Calculated properties

Crystal, Case, Functional, Remark, Result
amorphous In-Ga-Zn oxide (In:Ga:Zn = 2:3:1), "Zn atom (neighbours O at 1.96, 2.06, 2.12 and 2.22 Å; H at 1.73 Å; nearest metal In at 2.87 Å; 1.73 Å from the defect) at an O vacancy with one H 2.3 Å away (charge 0; as H on metal; the missing O was bonded to 2 In and 1 Ga; the metals nearest to the vacant site are Ga at 1.6 Å, In at 1.9 Å, In at 3.3 Å, In at 3.4 Å and Ga at 3.6 Å)", LAK on r2SCAN geometries, a learned potential made the glass; this form is never the stable one in HSE06, s-orbital spin population in the atom's PAW sphere 0.002 electrons; p-orbital spin population in the atom's PAW sphere 0.002 electrons; atomic d spin population ρd within the PAW radius 0.002 electrons
low-density amorphous InGaZnO4 (4.75 g/cm³), "Zn atom (neighbours O at 1.91, 1.94, 2.02 and 2.12 Å; nearest metal Ga at 2.81 Å; 6.9 Å from the defect) at an O vacancy holding one H (charge 0; as H on metal; the missing O was bonded to 1 Ga and 2 Zn; nearest metals Ga at 1.7 Å, Zn at 2.8 Å, Zn at 2.8 Å, In at 3.0 Å and In at 3.6 Å)", r2SCAN meta-GGA, a learned potential made the glass; this form is never the stable one in HSE06, s-orbital spin population in the atom's PAW sphere 0.004 electrons; p-orbital spin population in the atom's PAW sphere 0.004 electrons; atomic d spin population ρd within the PAW radius 0.004 electrons
amorphous In-Zn oxide (In:Zn = 1:1), "Zn atom (neighbours O at 1.94, 2.03 and 2.03 Å; H at 1.68 Å; nearest metal In at 2.94 Å; 1.68 Å from the defect) at an O vacancy holding one H (charge 0; as H on metal; the missing O was bonded to 2 In and 1 Zn; nearest metals Zn at 1.9 Å, In at 2.1 Å, In at 2.9 Å, In at 3.2 Å and In at 3.4 Å)", HSE06 on r2SCAN geometries, a learned potential made the glass; it may ionize in a larger cell; this form is never the stable one in HSE06, s-orbital spin population in the atom's PAW sphere 0.004 electrons; p-orbital spin population in the atom's PAW sphere 0.005 electrons; atomic d spin population ρd within the PAW radius 0.002 electrons
a-InGaO (In:Ga = 1:2), "Ga atom (neighbours O at 1.85, 1.91, 1.99 and 2.07 Å; nearest metal Ga at 2.63 Å; 1.87 Å from the defect) with the most spin in its sphere at an O vacancy holding one H (charge 0; as H on metal; the missing O was bonded to 3 Ga; nearest metals Ga at 1.6 Å, Ga at 1.9 Å, Ga at 2.3 Å, In at 3.3 Å and In at 3.7 Å)", r2SCAN meta-GGA, a learned potential made the glass; it may ionize in a larger cell; this form is never the stable one in HSE06, s-orbital spin population in the atom's PAW sphere 0.091 electrons; p-orbital spin population in the atom's PAW sphere 0.078 electrons; atomic d spin population ρd within the PAW radius 0.012 electrons
amorphous Ga2O3, "Ga atom (neighbours O at 1.82, 1.85 and 1.93 Å; nearest metal Ga at 2.61 Å; 3.27 Å from the defect) with the most spin in its sphere at an O vacancy holding one H (charge 0; as H on metal; the missing O was bonded to 3 Ga; nearest metals Ga at 1.5 Å, Ga at 2.0 Å, Ga at 3.0 Å, Ga at 3.2 Å and Ga at 3.3 Å)", LAK on r2SCAN geometries, a learned potential made the glass; this form is never the stable one in HSE06, s-orbital spin population in the atom's PAW sphere 0.105 electrons; p-orbital spin population in the atom's PAW sphere 0.100 electrons; atomic d spin population ρd within the PAW radius 0.014 electrons
a-GaZnO (Ga:Zn = 1:5), "Ga atom (neighbours O at 1.85, 1.86 and 1.88 Å; nearest metal Zn at 2.89 Å; 1.75 Å from the defect) with the most spin in its sphere at an O vacancy with one H 2.4 Å away (charge 0; as H on metal; the missing O was bonded to 1 Ga and 3 Zn; the metals nearest to the vacant site are Ga at 1.7 Å, Zn at 2.1 Å, Zn at 2.1 Å, Zn at 2.5 Å and Ga at 3.2 Å)", r2SCAN meta-GGA, a learned potential made the glass; this form is never the stable one in HSE06, s-orbital spin population in the atom's PAW sphere 0.112 electrons; p-orbital spin population in the atom's PAW sphere 0.117 electrons; atomic d spin population ρd within the PAW radius 0.004 electrons
amorphous In-Ga-Zn-O (In:Ga:Zn = 1:4:1), "O atom (neighbours Ga at 1.87 Å (which has 4 O), Ga at 1.92 Å (4 O), In at 2.19 Å (5 O); 2.87 Å from the defect) at an O vacancy (charge +1; the missing O was bonded to 3 Ga; nearest metals Ga at 1.8 Å, Ga at 2.1 Å, Ga at 3.0 Å, Zn at 3.1 Å and Ga at 3.5 Å)", HSE06 on r2SCAN geometries, a learned potential made the glass; this form is never the stable one in HSE06, s-orbital spin population in the atom's PAW sphere 0.007 electrons; p-orbital spin population in the atom's PAW sphere 0.032 electrons
amorphous Ga-Zn oxide (Ga:Zn = 5:1), "O atom (neighbours Ga at 1.86 Å (which has 4 O), Ga at 1.90 Å (3 O), Ga at 1.92 Å (5 O); 3.07 Å from the defect) at an O vacancy holding one H (charge 0; as H on metal; the missing O was bonded to 3 Ga and 1 Zn; nearest metals Ga at 1.6 Å, Ga at 1.9 Å, Ga at 2.0 Å, Zn at 2.6 Å and Ga at 3.5 Å)", LAK on r2SCAN geometries, a learned potential made the glass; this form is never the stable one in HSE06, s-orbital spin population in the atom's PAW sphere 0.007 electrons; p-orbital spin population in the atom's PAW sphere 0.073 electrons